{"formula": "Al₂GaNiRh₂Ti₃", "sg": "Amm2", "xc": "DFT (r2SCAN)", "density of states at the Fermi level [per eV per atom]": 0.21}
{"formula": "CaGa₂NiRh", "sg": "I4̄m2", "xc": "DFT (r2SCAN)", "density of states at the Fermi level [per eV per atom]": 0.40}
{"formula": "AuNSc₄Si", "sg": "Cmcm", "xc": "DFT (r2SCAN)", "density of states at the Fermi level [per eV per atom]": 0.43}
{"formula": "HfZr3Mo8", "sg": "R3m", "xc": "DFT (r2SCAN)", "density of states at the Fermi level [per eV per atom]": 0.52}
{"formula": "Ga₃NiTi₁₂", "sg": "Pmmm", "xc": "DFT (r2SCAN)", "density of states at the Fermi level [per eV per atom]": 0.72}
{"formula": "BaInSe₂", "sg": "P2₁/c", "xc": "r2SCAN+rVV10", "density of states at the Fermi level [per eV per atom]": 0.12}
{"formula": "NiPdIn4", "sg": "I4/mcm", "xc": "DFT (r2SCAN)", "density of states at the Fermi level [per eV per atom]": 0.43}
{"formula": "Nb₅Se₈", "sg": "C2/m", "xc": "DFT (r2SCAN)", "density of states at the Fermi level [per eV per atom]": 0.37}
{"formula": "Ba₂CuS₅Ta", "sg": "Cmc2₁", "xc": "DFT (r2SCAN)", "density of states at the Fermi level [per eV per atom]": 0.10}
{"formula": "Sc₃Zn", "sg": "Immm", "xc": "DFT (r2SCAN)", "density of states at the Fermi level [per eV per atom]": 0.76}
{"formula": "As₂IrLa", "sg": "Cmcm", "xc": "DFT (r2SCAN)", "density of states at the Fermi level [per eV per atom]": 0.30}
{"formula": "Ba₂PtRhSr₆", "sg": "Fm3̄m", "xc": "DFT (r2SCAN)", "density of states at the Fermi level [per eV per atom]": 0.64}
{"formula": "AuNTa₃", "sg": "Cmcm", "xc": "DFT (r2SCAN)", "density of states at the Fermi level [per eV per atom]": 0.43}
{"formula": "B₂CaIr₃", "sg": "P6/mmm", "xc": "DFT (r2SCAN)", "density of states at the Fermi level [per eV per atom]": 0.16}
{"formula": "Ni₃Sc₂Zn₂", "sg": "R3̄m", "xc": "DFT (r2SCAN)", "density of states at the Fermi level [per eV per atom]": 0.49}
{"formula": "HfPd₄Sc", "sg": "C2/m", "xc": "DFT (r2SCAN)", "density of states at the Fermi level [per eV per atom]": 0.58}